{"formula": "LaYMn4Si4", "sg": "P4/mmm", "case": "V substituting for Mn, 1 in 12", "xc": "PBEsol", "substitution energy [eV]": 0.33}
{"formula": "Pd2P", "sg": "Fm-3m, cubic", "case": "Cu_Pd, substitution level 1/16", "xc": "r2SCAN", "electronic density of states near the Fermi level (within about 0.4 eV) [states/eV per atom]": 0.594}
{"formula": "polonium", "sg": "R-3m, rhombohedral", "case": "(0001) face, t_film = 12.6 Å", "xc": "PBEsol", "remark": "doubtful", "electronic density of states near the Fermi level (within about 0.2 eV) [states/eV per atom]": 0.853}
{"formula": "BaPtSi3", "sg": "I4mm, tetragonal", "case": "(100) face, t_film = 4.4 Å", "xc": "HSE06", "electronic density of states near the Fermi level (within about 0.2 eV) [states/eV per atom]": 0.399}
{"formula": "ordered Zr0.25Ti0.75N", "sg": "I4/mmm, tetragonal", "case": "(100) face, t_film = 6.5 Å", "xc": "EV93", "electronic density of states near the Fermi level (within about 0.2 eV) [states/eV per atom]": 0.409}
{"formula": "ScAl2Si", "sg": "P4/mmm, tetragonal", "xc": "PBEsol", "electronic density of states near the Fermi level (within about 0.4 eV) [states/eV per atom]": 0.405}
{"formula": "ZnMoO4", "sg": "P2/c", "case": "Sb substituting for Mo, 1 in 4", "xc": "r2SCAN", "net spin magnetization integrated over the cell [μB]": 1, "maximum site-projected spin moment [μB]": 0.204}
{"formula": "SiAsS", "case": "v_As[0] in a sheet, 36-site supercell", "xc": "PBEsol", "work function [eV]": 4.82}